Computed values

Compound, System, Theory, Remark, Result
first transition state for NH3-assisted hydrolysis of the Ga–P bond in Ga(OH)2(H2O)-PH2 (GaP cluster model) in aqueous solution, "3 further explicit waters, etchant at 1 mol/L, hydrolysis; at this point: H transfer", ωB97M-V/SMD//B3LYP-D4, -, Ga(central)–P(leaving) Wiberg index 0.74; central Ga atomic charge (IAO) 1.17 e; partial charge on the leaving phosphorus from intrinsic atomic orbital analysis 0.12 e
gas-phase reaction Si(OH)(OtBu)3 + NH3 → Si(NH2)(OH)(OtBu)2 + tBuOH, -, transition-state theory on ωB97M(2)//PBE0-D3(BJ), not checked against measurements; the barrier from the reactants' complex may be much higher, decadic logarithm of the rate per molecule (s⁻¹) at T = 200 °C with 100 Pa of the co-reactant -13.2; decadic logarithm of the rate per molecule (s⁻¹) at T = 300 °C with 100 Pa of the co-reactant -10.6; decadic logarithm of the rate per molecule (s⁻¹) at T = 400 °C with 100 Pa of the co-reactant -8.8
"TiO2:Be,Ta (α-PbO2 type, 1 Be_Ti + 2 Ta_Ti per 16 f.u.)", "stress-free P1 structure, lowest-energy arrangement identified", r2SCAN+rVV10, not checked against measurements; the α-PbO2-type cell is partly reconstructed; the α-PbO2-type cell's phonons weren't tested, average distance from Ti to its bonded neighbors 1.937 Å; effective coordination number (ECoN) of Ti 5.4; average distance from Be to its bonded neighbors 1.651 Å; effective coordination number (ECoN) of Be 3.7; average distance from Ta to its bonded neighbors 1.968 Å; effective coordination number (ECoN) of Ta 5.7
gaseous ZnEt2(py)⁺, "doublet, cation of: diethyl(pyridine)zinc", ωB97X-D3(BJ), -, net Hirshfeld charge on the Zn atom 0.53 e; least positive Hirshfeld charge on one ethyl ligand -0.09 e; most positive Hirshfeld charge on one ethyl ligand 0.17 e; Hirshfeld charge on the pyridine ligand 0.39 e; net Hirshfeld spin population at the Zn site 0.12; lowest Hirshfeld spin population on one ethyl ligand 0.15
an O vacancy holding one H in amorphous In-Ga-Zn oxide (In:Ga:Zn = 1:3:6), -, HISS, a learned potential made the glass; not checked against measurements, "σ over sites of the H insertion energy per atom, from H2 gas into the vacancy, empty charge state 0, filled charge state +1, EF = CBM 0.33 eV; σ over sites of the H insertion energy per atom, from H2 gas into the vacancy, empty charge state +2, filled charge state +1, EF = CBM 0.53 eV"
"Si(100)-(2×1), with one H on each dimer atom", "etch step (*Si)2(*SiH)SiH + H2O(g) + H2O(g) → (*Si)2(*SiH)Si(OH) + H2(g) + H2O(g) (H2O replacing H, with a second H2O as the proton's relay), 1.18 nm² cell", r2SCAN+rVV10, -, new Si–O bond length in the product 1.66 Å
gaseous W(OSiH3)F5, -, ωB97X-D3(BJ), -, electric dipole moment 4.05 D
the reaction CH3CH(CH3)CH(CH3)CH3* → CH3CH(CH3)C(CH3)CH3* + H* on Ru/Si-terminated CsCl-type RuSi(110), -, optB88-vdW//rev-vdW-DF2, not checked against measurements, ΔE of reaction with adsorbates at infinite separation 0.66 eV